1. tetragonal YRh3P (I4mm, #107), silver atom occupying a rhodium lattice site (Ag_{Rh}) (12-fold site), 1 in 15: HSE06 hybrid DFT DOS near E_F (about ±0.4 eV) 0.300 states/eV per atom
2. CsLiPbSe2, thin (001)-oriented layer, about 10 Å thick (on the ordered crystal's own axes): mTASK ionization potential 3.6 eV
3. tetragonal Nb5Pd4Au (P4/mmm, #123): PET-OMAD-S (machine-learned potential) C44 115.9 GPa, ν_VRH 0.309, longitudinal wave speed c_L in a polycrystal 5.084 km/s, shear sound speed (polycrystalline) 2.674 km/s, Debye temperature derived from elastic moduli 353.7 K
4. rhombohedral Li2CaAg2As2 (R-3m, #166), (11-20) face, 11.0 Å film: r2SCAN meta-GGA ionization potential 4.3 eV
5. monoclinic Nb6Mo5Ge (C2/m, #12): HSE06 hybrid DFT DOS near E_F (about ±0.4 eV) 0.476 states/eV per atom
6. monoclinic RuCl2Br (Cc, #9), neutral vacancy on the ruthenium sublattice (V_{Ru}), 32-atom cell, from the pure elements: HSE06+D3(BJ) (remark: doubtful: it includes the strain energy of another functional's geometry) defect formation enthalpy ΔH_f 3.7 eV
7. cubic PtCuAl (F-43m, #216), (110) face, 8.2 Å film: optB88-vdW work function φ 4.8 eV
8. cubic Fr2NiCl6 (Fm-3m, #225), (110) face, 10.9 Å film: HISS+SOC calculated direct band gap 2.452 eV